Simulation summary

formula	space group	system	method	remark	result
C3 Si2 Zr1	No. 186	-	PET-MAD-S 1.6 (machine-learned potential)	-	lowest optical phonon frequency at Γ (imaginary shown as negative) 27.07 1/cm
Mg1 Ni1 O2	No. 166	under biaxial strain of +2.4% in the (0001) plane	rigid-ion Morse (force field)	-	volume 9.7 Å^3/atom
Li2TaNbO6	R3	-	DFT-r2SCAN	doubtful: it includes the strain energy of another functional's geometry	formation energy per atom -2.87 eV per atom
Cu3 P1 S3	No. 161	-	DFT-PBEsol	-	formation energy per atom -0.17 eV per atom
InNaO	P4/mmm	-	DFT-PBE	-	volume 17.5 Å^3/atom
Co2 Cu1 Li3 O6	No. 12	-	DFT-PBEsol	-	unit-cell parameter a 12.48 angstrom; unit-cell parameter b 2.826 angstrom; lattice parameter c 5.689 angstrom; ρ$_{calc}$ 5.059 g/cm^3; average nearest-neighbor distance 1.939 angstrom; β angle of the conventional unit cell 102.6 deg
ordered Ga$_{0.25}$Al$_{0.75}$N	No. 115	under biaxial strain of -1.2% in the (110) plane	DFT-r2SCAN	doubtful	direction-averaged hole mass m$_h$ (harmonic mean) 0.707 m0
Cu2 Li1	No. 164	-	revPBE	-	average DOS within approximately ±0.2 eV of the Fermi level 0.302 states/eV per atom; mean carrier speed at the Fermi energy 9.271 10⁵ m/s